Q: What does vdW-DF2 give for ordered Ba0.5Sr0.5AuP [P-3m1]?
A: The shear modulus (Hill average) is 27.61 GPa, the Young's modulus (Hill average) is 70.00 GPa, the elastic constant C11 is 103.1 GPa, the elastic constant C12 is 41.05 GPa, the elastic constant C13 is 23.48 GPa and the elastic constant C33 is 78.65 GPa.

Task: estimate the MACE-MPA-0 (machine-learned potential) result for La3Zn2Sn2 [Immm].
Answer: shear modulus (Hill average) 24.14 GPa, Young's modulus (Hill average) 62.54 GPa, Poisson's ratio (Hill average) 0.296, longitudinal speed of sound in a polycrystal 3.590 km/s, transverse speed of sound in a polycrystal 1.934 km/s and elastic Debye temperature 209.6 K

Q: What does MACE-MPA-0 (machine-learned potential) give for CdLa2SiO6 [R-3]?
A: The shear modulus (Hill average) is 39.15 GPa, the Young's modulus (Hill average) is 107.4 GPa, the elastic constant C11 is 220.5 GPa, the elastic constant C12 is 106.9 GPa, the elastic constant C13 is 87.56 GPa and the elastic constant C33 is 253.3 GPa.

Q: What does rigid-ion Morse (force field) give for CaMgSn2O6 [R3]?
A: The shear modulus (Hill average) is 65.76 GPa, the Young's modulus (Hill average) is 170.2 GPa, the highest zone-centre vibration of the computed cell is 743.7 cm⁻¹, the energy of mixing from CaSnO3 and MgSnO3 in the R-3 structure is 16.58 meV/atom, the Poisson's ratio (Hill average) is 0.294 and the longitudinal speed of sound in a polycrystal is 6.507 km/s.

Task: estimate the SevenNet-l3i5 (machine-learned potential) result for SrNiGa3 [I4mm].
Answer: shear modulus (Hill average) 21.48 GPa, Young's modulus (Hill average) 57.57 GPa, elastic constant C11 85.35 GPa, elastic constant C12 33.31 GPa, elastic constant C13 53.28 GPa and elastic constant C33 99.97 GPa

Task: estimate the PET-OMat-S+D3(BJ) (machine-learned potential) result for SrCaCdI6 [P312].
Answer: shear modulus (Hill average) 6.58 GPa, Young's modulus (Hill average) 16.99 GPa, highest zone-centre vibration of the computed cell 179.8 cm⁻¹, energy of mixing from Ca2CdI6 and Sr2CdI6 in the P-31m structure 1.734 meV/atom and Poisson's ratio (Hill average) 0.291

Q: What does PET-OMAD-S+D3(BJ) (machine-learned potential) give for KLi2P [Pmmn]?
A: The shear modulus (Hill average) is 16.59 GPa, the Young's modulus (Hill average) is 40.95 GPa, the Poisson's ratio (Hill average) is 0.234, the longitudinal speed of sound in a polycrystal is 5.189 km/s, the transverse speed of sound in a polycrystal is 3.058 km/s and the elastic Debye temperature is 373.9 K.

Q: What does MACE-MPA-0 (machine-learned potential) give for ZrRu4Si3 [P4/mmm]?
A: The shear modulus (Hill average) is 110.6 GPa, the Young's modulus (Hill average) is 292.2 GPa, the elastic constant C11 is 406.7 GPa, the elastic constant C12 is 221.0 GPa, the elastic constant C13 is 190.4 GPa and the elastic constant C33 is 426.5 GPa.

Q: What does MACE-MPA-0 (machine-learned potential) give for AgZnSbO4 [I-4]?
A: The shear modulus (Hill average) is 13.99 GPa, the Young's modulus (Hill average) is 38.28 GPa, the elastic constant C11 is 65.74 GPa, the elastic constant C12 is 41.79 GPa, the elastic constant C13 is 42.23 GPa and the elastic constant C33 is 54.27 GPa.

Q: What does SG4 give for ordered ZrTe0.75Se0.25 [C2]?
A: The shear modulus (Hill average) is 60.86 GPa, the Young's modulus (Hill average) is 155.0 GPa, the Poisson's ratio (Hill average) is 0.273, the longitudinal speed of sound in a polycrystal is 5.044 km/s, the transverse speed of sound in a polycrystal is 2.817 km/s and the elastic Debye temperature is 331.4 K.

Task: estimate the PET-MAD-S 1.6+D3(BJ) (machine-learned potential) result for InAl4As4Bi [R3m].
Answer: shear modulus (Hill average) 32.03 GPa, Young's modulus (Hill average) 81.81 GPa, elastic constant C11 106.8 GPa, elastic constant C12 40.30 GPa, elastic constant C13 33.12 GPa and elastic constant C33 124.6 GPa

Q: What does GFN1-xTB (tight binding) give for ordered In0.2Ga0.8P [I-4]?
A: The shear modulus (Hill average) is 37.97 GPa, the Young's modulus (Hill average) is 96.87 GPa, the elastic constant C11 is 114.3 GPa, the elastic constant C12 is 46.08 GPa, the elastic constant C13 is 54.94 GPa and the elastic constant C33 is 107.3 GPa.

Q: What does Stillinger-Weber (force field) give for Cd2HgS2Se [Imm2]?
A: The shear modulus (Hill average) is 32.13 GPa, the Young's modulus (Hill average) is 81.63 GPa, the Poisson's ratio (Hill average) is 0.270, the longitudinal speed of sound in a polycrystal is 4.097 km/s, the transverse speed of sound in a polycrystal is 2.298 km/s and the elastic Debye temperature is 257.5 K.

Task: estimate the PET-OMat-S (machine-learned potential) result for PdNiSi [P4/nmm].
Answer: shear modulus (Hill average) 60.94 GPa, Young's modulus (Hill average) 164.6 GPa, elastic constant C11 224.0 GPa, elastic constant C12 164.3 GPa, elastic constant C13 141.5 GPa and elastic constant C33 321.6 GPa

Task: estimate the EAM (force field) result for Ti2TaW3 [Cmmm].
Answer: shear modulus (Hill average) 99.93 GPa, Young's modulus (Hill average) 261.1 GPa, Poisson's ratio (Hill average) 0.306, longitudinal speed of sound in a polycrystal 5.101 km/s, transverse speed of sound in a polycrystal 2.696 km/s and elastic Debye temperature 351.2 K

Q: What does PBEsol give for Mg2Hf3GeO10 [Cm]?
A: The shear modulus (Hill average) is 65.14 GPa, the Young's modulus (Hill average) is 171.4 GPa, the highest zone-centre vibration of the computed cell is 749.8 cm⁻¹, the energy of mixing from MgGe2O5 and MgHf2O5 in the Cmcm structure is 25.84 meV/atom, the Poisson's ratio (Hill average) is 0.315 and the longitudinal speed of sound in a polycrystal is 5.997 km/s.

Task: estimate the PET-OMat-S (machine-learned potential) result for LaCuGa [Imm2].
Answer: shear modulus (Hill average) 25.92 GPa, Young's modulus (Hill average) 67.85 GPa, highest zone-centre vibration of the computed cell 173.3 cm⁻¹, Poisson's ratio (Hill average) 0.309, longitudinal speed of sound in a polycrystal 3.671 km/s and transverse speed of sound in a polycrystal 1.930 km/s

Q: What does PET-OMat-S (machine-learned potential) give for Ca2La4Mn2ON [I4/mmm]?
A: The shear modulus (Hill average) is 28.97 GPa, the Young's modulus (Hill average) is 73.42 GPa, the elastic constant C11 is 96.78 GPa, the elastic constant C12 is 39.09 GPa, the elastic constant C13 is 33.33 GPa and the elastic constant C33 is 73.55 GPa.

Task: estimate the PBEsol result for ordered PbSnTe0.5SSe0.5 [Cm].
Answer: shear modulus (Hill average) 29.87 GPa, Young's modulus (Hill average) 75.68 GPa, highest zone-centre vibration of the computed cell 179.3 cm⁻¹, energy of mixing from Pb2Sn2S3Se and Pb2Sn2Te3Se in the Cm structure 12.04 meV/atom, Poisson's ratio (Hill average) 0.267 and longitudinal speed of sound in a polycrystal 3.643 km/s

Q: What does PET-OMAD-S (machine-learned potential) give for Ca4MgCdPd4 [C2/m]?
A: The shear modulus (Hill average) is 25.97 GPa, the Young's modulus (Hill average) is 68.24 GPa, the highest zone-centre vibration of the computed cell is 294.6 cm⁻¹, the energy of mixing from Ca2MgPd2 and Ca2CdPd2 in the Immm structure is -0.656 meV/atom, the Poisson's ratio (Hill average) is 0.314 and the longitudinal speed of sound in a polycrystal is 4.189 km/s.

Q: What does SevenNet-0 (machine-learned potential) give for Ca3InO [Pm-3m]?
A: The shear modulus (Hill average) is 30.18 GPa, the Young's modulus (Hill average) is 75.75 GPa, the elastic constant C11 is 82.44 GPa, the elastic constant C12 is 36.04 GPa, the elastic constant C44 is 35.99 GPa and the Poisson's ratio (Hill average) is 0.255.

Q: What does PET-OMAD-S+D3(BJ) (machine-learned potential) give for ordered InSbS1.5Se1.5 [R3m]?
A: The shear modulus (Hill average) is 20.82 GPa, the Young's modulus (Hill average) is 54.55 GPa, the elastic constant C11 is 90.74 GPa, the elastic constant C12 is 43.44 GPa, the elastic constant C13 is 30.95 GPa and the elastic constant C33 is 56.60 GPa.

Q: What does PBEsol give for Ba2TeO [P4/mmm]?
A: The shear modulus (Hill average) is 23.21 GPa, the Young's modulus (Hill average) is 58.26 GPa, the highest zone-centre vibration of the computed cell is 168.6 cm⁻¹, the Poisson's ratio (Hill average) is 0.255, the longitudinal speed of sound in a polycrystal is 3.691 km/s and the transverse speed of sound in a polycrystal is 2.116 km/s.

Q: What does PBEsol give for CsVOCl4 [C2]?
A: The shear modulus (Hill average) is 3.98 GPa, the Young's modulus (Hill average) is 10.29 GPa, the Poisson's ratio (Hill average) is 0.292, the longitudinal speed of sound in a polycrystal is 2.133 km/s, the transverse speed of sound in a polycrystal is 1.157 km/s and the elastic Debye temperature is 127.7 K.

Q: What does SevenNet-0 (machine-learned potential) give for Ti5Mo3 [Cmmm]?
A: The shear modulus (Hill average) is 30.48 GPa, the Young's modulus (Hill average) is 86.23 GPa, the Poisson's ratio (Hill average) is 0.415, the longitudinal speed of sound in a polycrystal is 5.569 km/s, the transverse speed of sound in a polycrystal is 2.126 km/s and the elastic Debye temperature is 283.6 K.

Task: estimate the PET-OMAD-S (machine-learned potential) result for TiAuZnAl [Pmmm].
Answer: shear modulus (Hill average) 51.76 GPa, Young's modulus (Hill average) 136.2 GPa, Poisson's ratio (Hill average) 0.315, longitudinal speed of sound in a polycrystal 4.587 km/s, transverse speed of sound in a polycrystal 2.382 km/s and elastic Debye temperature 319.4 K

Q: What does MACE-MPA-0 (machine-learned potential) give for Ga3BN2P2 [P3m1]?
A: The shear modulus (Hill average) is 39.41 GPa, the Young's modulus (Hill average) is 101.5 GPa, the elastic constant C11 is 125.7 GPa, the elastic constant C12 is 45.57 GPa, the elastic constant C13 is 53.63 GPa and the elastic constant C33 is 170.4 GPa.

Task: estimate the PET-OMAD-S (machine-learned potential) result for HgBiP [P3m1].
Answer: shear modulus (Hill average) 15.90 GPa, Young's modulus (Hill average) 41.84 GPa, elastic constant C11 68.29 GPa, elastic constant C12 28.18 GPa, elastic constant C13 26.28 GPa and elastic constant C33 47.90 GPa

Task: estimate the PET-MAD-S 1.6 (machine-learned potential) result for TaNbVSi6 [P2].
Answer: shear modulus (Hill average) 141.8 GPa, Young's modulus (Hill average) 331.9 GPa, Poisson's ratio (Hill average) 0.170, longitudinal speed of sound in a polycrystal 7.340 km/s, transverse speed of sound in a polycrystal 4.629 km/s and elastic Debye temperature 633.1 K

Q: What does PET-OMat-S (machine-learned potential) give for Mg2AuGa3 [Pmm2] (remark: doubtful: it relaxed to a cell whose proportions differ from the given one's by over 8%)?
A: The shear modulus (Hill average) is 11.51 GPa, the Young's modulus (Hill average) is 32.41 GPa, the Poisson's ratio (Hill average) is 0.408, the longitudinal speed of sound in a polycrystal is 3.326 km/s, the transverse speed of sound in a polycrystal is 1.309 km/s and the elastic Debye temperature is 166.3 K.

Task: estimate the MACE-MPA-0 (machine-learned potential) result for Ti3Nb2Zn [Cmmm] (remark: doubtful: it relaxed to a cell whose proportions differ from the given one's by over 8%).
Answer: shear modulus (Hill average) 35.00 GPa, Young's modulus (Hill average) 94.56 GPa, Poisson's ratio (Hill average) 0.351, longitudinal speed of sound in a polycrystal 4.842 km/s, transverse speed of sound in a polycrystal 2.321 km/s and elastic Debye temperature 303.3 K

Q: What does PET-OMAD-S (machine-learned potential) give for InGa2B2Sb5 [R3m]?
A: The shear modulus (Hill average) is 28.64 GPa, the Young's modulus (Hill average) is 73.84 GPa, the elastic constant C11 is 90.66 GPa, the elastic constant C12 is 34.28 GPa, the elastic constant C13 is 38.35 GPa and the elastic constant C33 is 130.8 GPa.